DFT results

Compound; System; Theory; Remark; Result
chlorine-covered silicon (001)-2×1 surface with its in-plane lattice parameter changed by +1.5%; "reaction SiH4(g) + Cl* → H* + SiH3Cl(g) (exchange with a surface group; the two bonds swap partners) at a surface Si atom, 2.44 nm² surface cell"; ωB97M-V//r²SCAN+rVV10 with a CCSD(T) cluster correction; not checked against measurements; "activation barrier (from the adsorbed state) 1.67 eV; transition-state energy (relative to the separated reactants) 1.52 eV; reverse barrier (from the adsorbed products) 1.68 eV; overall barrier (largest rise from any state to a later one, desorption included) 1.67 eV"
α-cristobalite SiO2(101) with 4.9 single silanols per nm²; "reaction O-SiH2I* + O3 → O-SiHI(OOOH)* (oxidant's insertion; following O-H* + SiH2I2 → O-SiH2I* + HI; the grafted Si is bonded to one O of the surface), 1.63 nm² cell"; HSE06-D3(BJ)//r²SCAN+rVV10; "not checked against measurements; one determinant describes ozone poorly"; "activation barrier (from the adsorbed state) 0.27 eV; transition-state energy (relative to the separated reactants) 0.12 eV; reverse barrier 3.91 eV; overall barrier (largest rise from any state to a later one) 0.27 eV"